{"formula": "c-BN", "case": "diffusion of interstitial beryllium, path: the lowest for long-range travel, charge +2", "xc": "HSE06", "remark": "not checked against measurements", "migration energy barrier [eV]": 1.97, "migration volume (positive if pressure raises the barrier) [Å^3]": 0.9, "strain derivative of the migration barrier for biaxial strain in the (001) plane (tensile positive) [meV/%]": -35, "min. dE_m/dε over orientations (uniaxial stress ∥ [110], tensile ε > 0) [meV/%]": -52, "(∂E_m/∂ε)_max over orientations, uniaxial stress along [110], tension positive [meV/%]": 17}
{"formula": "Ta4N5", "sg": "I4/m, no. 87", "case": "diffusion of interstitial iron", "xc": "PBEsol on r²SCAN geometries", "remark": "not checked against measurements; a lower path may be missing", "migration energy for three-dimensional diffusion [eV]": 4.69, "highest saddle-point energy along the Fe diffusion path relative to bulk Fe [eV]": 6.65}
{"formula": "TaB2", "sg": "P6/mmm", "case": "Mn migration by the interstitial mechanism", "xc": "PBEsol on r²SCAN geometries", "remark": "not checked against measurements", "migration energy in the (001) plane [eV]": 2.48, "migration energy for three-dimensional diffusion [eV]": 3.07, "highest saddle-point energy along the Mn diffusion path relative to bulk Mn [eV]": 7.74, "true interstitial energy above the ground-state configuration on a host lattice site [eV]": 2.40, "diffusion barrier between interstitial sites, excluding paths that rest on a host atom's site [eV]": 0.08}
{"formula": "MoC", "sg": "P-6m2, no. 187", "case": "magnesium diffusion via vacancies, substitutional on the Mo site, paired with V_Mo", "xc": "optB86b-vdW on r²SCAN geometries", "remark": "not checked against measurements; activation energies built on it missed their lab check", "migration energy in the (001) plane [eV]": 2.91, "upper bound on the migration barrier for three-dimensional diffusion [eV]": 3.34, "highest saddle-point energy for solute jumps, relative to the most stable solute–vacancy pair [eV]": 1.12}